{"compound": "CuO₂Pd", "space_group": "I4₁22", "system": "temperature: 300", "method": "Boltzmann equation in PET-MAD, on a structure that the potential relaxed and DFT didn't", "share of the lattice thermal conductivity that is tunnelling between modes at 300 K by the Boltzmann equation in a learned potential [%]": 0.86, "share of the heat-carrying phonons' scattering that is by four-phonon collisions at 300 K by the Boltzmann equation in a learned potential [%]": 12.1, "free path beyond which half of the heat is carried at 300 K by the Boltzmann equation in a learned potential [nm]": 115.6, "lattice thermal conductivity along a at 300 K by the Boltzmann equation in a learned potential [W/(m K)]": 33.27, "lattice thermal conductivity along b at 300 K by the Boltzmann equation in a learned potential [W/(m K)]": 33.27, "lattice thermal conductivity along c at 300 K by the Boltzmann equation in a learned potential [W/(m K)]": 33.92}
{"compound": "Au₄Ga₆K", "space_group": "I4/mmm", "method": "r2SCAN", "shear modulus [GPa]": 13, "Young's modulus [GPa]": 37}
{"compound": "CuInHfS3", "space_group": "Cmcm", "system": "temperature: 900, bands: hse06, carriers: electrons, doping: 19", "method": "strained cells' stresses (r2SCAN)", "longitudinal modulus, as AMSET was given it [GPa]": 79}
{"compound": "CaCuP3", "space_group": "P212121", "system": "(001) surface", "method": "r2SCAN", "ionization potential [eV]": 3.68}
{"compound": "Al₂Cr₃Ge₄(001)", "space_group": "Pmmn", "method": "r2SCAN", "work function [eV]": 4.75}
{"compound": "Ir₄LaSb₉Sn₃", "space_group": "R3", "method": "r2SCAN+rVV10", "magnetic moment [μB/atom]": 0.00}
{"compound": "Mo₂O₇Tm₂", "space_group": "I4₁/a", "method": "r2SCAN+U", "density [g/cm³]": 8.04, "energy above competing phases [meV/atom]": -8}
{"compound": "InLuS₂", "space_group": "R-3m", "method": "HSE06", "calculated band gap [eV]": 1.21}
{"compound": "BaCdP₂Zn", "space_group": "P3m1", "method": "r2SCAN", "electronic permittivity by r2SCAN": 10.33}
{"compound": "H₁₂LaNi₄Sr₃", "space_group": "Im-3m", "method": "r2SCAN", "shear modulus [GPa]": 47, "Young's modulus [GPa]": 120}
{"compound": "HgScTe", "space_group": "P4/nmm", "method": "r2SCAN", "magnetic moment [μB/atom]": 0.00}
{"compound": "P₃Se₁₀Tb₁₂", "space_group": "R3", "method": "r2SCAN", "bulk modulus [GPa]": 76}